Calculated properties

The etch step (*O)3SiCl + HF(g) → (*O)2SiClF + *OH (HF breaking the Si-O back bond) on α-cristobalite SiO2(101) with 4.9 single silanols per nm² (1.63 nm² cell) was studied in transition-state theory on HSE06-D3(BJ)//r2SCAN+rVV10 with a ωB97M-V cluster correction (remark: r2SCAN+rVV10 missed its lab check on barriers), where its log10 of the rate of crossing the barrier in s⁻¹ (from the gas at 1 Torr, per free site, 25 °C) equals -15.1, its log10 of the rate of crossing the barrier in s⁻¹ (from the gas at 1 Torr, per free site, 250 °C) equals -7.6, its log10 of the rate of crossing the barrier in s⁻¹ (from the gas at 1 Torr, per free site, 600 °C) equals -3.6, its log10 of the rate constant of crossing the barrier in s⁻¹ (from the adsorbed state, 25 °C) equals -14.5, its log10 of the rate constant of crossing the barrier in s⁻¹ (from the adsorbed state, 250 °C) equals -3.0 and its log10 of the rate constant of crossing the barrier in s⁻¹ (from the adsorbed state, 600 °C) equals 3.1.
Within transition-state theory on r2SCAN+rVV10, the etch step (*Ge)2(*GeH)SiH + HCl(g) → (*Ge)(*GeH)SiHCl + *GeH (HCl breaking the Si-Ge back bond; Ge in place of three of the site's Si neighbours) on Si(100)-(2×1) slab fully H-capped at the dimers, one H per dimer atom (1.18 nm² supercell) (remark: this method missed its lab check on barriers; a lower path may exist; other bonds change too) is found to have a log10 of the rate of crossing the barrier in s⁻¹ (from the gas at 1 Torr, per free site, 25 °C) of -17.4, a log10 of the rate of crossing the barrier in s⁻¹ (from the gas at 1 Torr, per free site, 250 °C) of -8.7, a log10 of the rate of crossing the barrier in s⁻¹ (from the gas at 1 Torr, per free site, 600 °C) of -4.0, a log10 of the rate constant of crossing the barrier in s⁻¹ (from the adsorbed state, 25 °C) of -10.8 and a log10 of the rate constant of crossing the barrier in s⁻¹ (from the adsorbed state, 250 °C) of -1.2.